Simulation summary

Formula, Space group, Case, experiment, Method, Result
Pt5Si3 (platinum silicide), "Amm2, orthorhombic", (111)-oriented surface, -, PBEsol, surface energy 1.58 J/m²
Co-Pt-Ga compound Co4PtGa5, "P4/mmm, tetragonal", -, -, "r²SCAN, with independent particles", film's extinction coefficient k at 193 nm 2.73; film's refractive index n at 193 nm 2.60; thickness for an optical density of 3 at 193 nm 37 nm
CaMg2N2 (calcium magnesium nitride), "P-3m1, trigonal", -, -, r2SCAN, formation energy -0.99 eV per atom
K5Sr2O2 (potassium strontium oxide), "Cmcm, orthorhombic", -, -, r2SCAN, volume 50.1 Å³ per atom
WB6O12, R-3, -, -, r2SCAN, density 3.62 g/cm³; energy above competing phases 51 meV/atom; cohesive energy 6.61 eV/atom
LaSiTe3, "R-3, rhombohedral", -, -, HSE06, calculated band gap 1.91 eV
rock-salt TiC, Fm-3m, -, "bulk modulus = 247 GPa (initial value from lattice parameter compression, shock-based marker pressure scale, high-pressure X-ray diffraction)", "a learned potential, Reuss's bound at 300 K, on a structure that the potential relaxed and DFT didn't", Reuss bulk modulus at 300 K by a learned potential 257.8 GPa
Zn2InAl3O8, R-3m, -, -, r2SCAN, calculated band gap 3.47 eV
Cs4Sn2Br3Cl9, P4mm, -, -, r2SCAN, net magnetic moment 0.00 μB per atom
ordered BaHf0.25Ti0.75O3, "R3m, rhombohedral", -, -, r2SCAN, formation energy -3.46 eV per atom
HgSn2Se3 (mercury tin selenide), "R3m, rhombohedral", -, -, HSEsol, net magnetic moment 0.00 μB per atom
Ti3Sn7O20 (titanium tin oxide), "Cmmm, orthorhombic", -, -, r2SCAN, "electronic permittivity 4.80; lowest optical vibration at Γ 76 cm⁻¹; highest vibration at Γ, with the longitudinal shift 773 cm⁻¹"
AlSb (aluminum antimonide), "P63mc, hexagonal", temperature: 300, "AlSb (F-43m): thermal conductivity = 57 W/(m K) (300 K, lattice part)", r²SCAN+rVV10, lattice thermal conductivity in its best direction at 300 K by the Boltzmann equation in r2SCAN 46.35 W/(m K); mean lattice thermal conductivity with one isotope of each element at 300 K by the Boltzmann equation in r2SCAN 43.47 W/(m K); share of the heat-carrying phonons' scattering that is by four-phonon collisions at 300 K by the Boltzmann equation in r2SCAN 20.9 %; free path beyond which half of the heat is carried at 300 K by the Boltzmann equation in r2SCAN 303.7 nm; lattice thermal conductivity along a at 300 K by the Boltzmann equation in r2SCAN 46.35 W/(m K); lattice thermal conductivity along b at 300 K by the Boltzmann equation in r2SCAN 46.35 W/(m K)
Ti2SiN, "P63/mmc, hexagonal", -, -, r2SCAN, shear modulus 122 GPa; Young's modulus 303 GPa
MgAl2Te4 (magnesium aluminum telluride), "Pmm2, orthorhombic", -, -, r²SCAN+rVV10, bulk modulus 32 GPa
MgTaVCoIr2Sb3, "Cm, monoclinic", -, -, r2SCAN, formation energy -0.50 eV per atom